crystal  system  theory  remark  result
Hf-for-Ru substitution in amorphous Ru46W28N26  mean across local environments, one per site  PBEsol on r²SCAN geometries  not checked against measurements; a learned potential made the glass; the glass settled further at some sites; only 2 sites gave a value  energy of substitution with Hf and Ru chemical potentials taken from the bulk elements -1.66 eV
Zr in place of one Ni atom 0.7 Å below the Ni-terminated δ-Ni2Si(100) surface  axes b < a < c  r²SCAN+rVV10 on rescaled rev-vdW-DF2 geometries  the same calculation in rev-vdW-DF2 missed its lab check on pure metals; the clean slab may be magnetic  E_f(Zr_Ni) vs. solid Zr and FM bulk Ni 0.31 eV
substitutional S on one Sc site 2.6 Å below the Sc-terminated ScSi(010) surface  c < a < b setting, S moves off the lattice site on relaxation  r²SCAN+rVV10 on rescaled rev-vdW-DF2 geometries  the same calculation in rev-vdW-DF2 missed its lab check on pure metals; run without spin, though it may be magnetic  incorporation energy of S in place of Sc (vs. gaseous H2S less H2 for S, crystalline Sc for the removed atom) 2.40 eV; E_seg (vs. equivalent site 4.8 Å deep, negative when this site is preferred) -0.06 eV
Nb-for-Ta substitution in amorphous Ni50Ta50  mean across local environments, one per site  RPBE on r²SCAN geometries  not checked against measurements; a learned potential made the glass; only 2 sites gave a value  energy of substitution with Nb and Ta chemical potentials taken from the bulk elements 0.02 eV
Zr substituting for one Si atom in the top layer of Si/Ti-terminated Ti5Si3(0001)  -  BEEF-vdW on rescaled rev-vdW-DF2 geometries  the same calculation in rev-vdW-DF2 missed its lab check on pure metals  E_sub (Zr replacing Si, solid Zr and Si as references) 2.51 eV; E_seg (vs. equivalent site 5.1 Å deep, negative when this site is preferred) -1.42 eV
Zn-for-Ni substitution in amorphous Ni60Nb40  mean across local environments, one per site  RPBE on r²SCAN geometries  not checked against measurements; a learned potential made the glass; only 2 sites gave a value  energy of substitution with Zn and Ni chemical potentials taken from the bulk elements 0.48 eV
substitutional Nb atom in the top layer of Ta(110)  -  BEEF-vdW on rescaled rev-vdW-DF2 geometries  the same calculation in rev-vdW-DF2 missed its lab check on pure metals  E_sub (Nb replacing Ta, solid Nb and Ta as references) -0.22 eV; E_seg (vs. equivalent site 4.6 Å deep, negative when this site is preferred) -0.21 eV
Nb_Si in the outermost plane of the mixed Mo/Si-terminated tetragonal MoSi2(110) surface  -  BEEF-vdW on rescaled rev-vdW-DF2 geometries  the same calculation in rev-vdW-DF2 missed its lab check on pure metals  E_sub (Nb replacing Si, solid Nb and Si as references) 0.30 eV; E_seg (vs. equivalent site 4.5 Å deep, negative when this site is preferred) -2.01 eV
single Rh_Si substitution in the top atomic plane of the Si-terminated (011) surface of MnP-type RhSi  lattice constants ordered b < a < c  BEEF-vdW on rescaled rev-vdW-DF2 geometries  the same calculation in rev-vdW-DF2 missed its lab check on pure metals  E_sub (Rh replacing Si, solid Rh and Si as references) 2.16 eV; E_seg (vs. equivalent site 4.2 Å deep, negative when this site is preferred) -1.00 eV
P on W's site in amorphous W2C  mean over sites  RPBE on r²SCAN geometries  not checked against measurements; a learned potential made the glass  energy of substitution with P and W chemical potentials taken from the bulk elements 0.62 eV
substitutional Pd on one Si site 1.4 Å below the Si-terminated NiSi2(111) surface  -  rev-vdW-DF2  this method missed its lab check on pure metals  E_sub (Pd replacing Si, solid Pd and Si as references) -0.16 eV; E_seg (vs. equivalent site 4.6 Å deep, negative when this site is preferred) 0.44 eV
In on W's site in amorphous W39Si23N38  mean over sites  RPBE on r²SCAN geometries  not checked against measurements; a learned potential made the glass  energy of substitution with In and W chemical potentials taken from the bulk elements 1.31 eV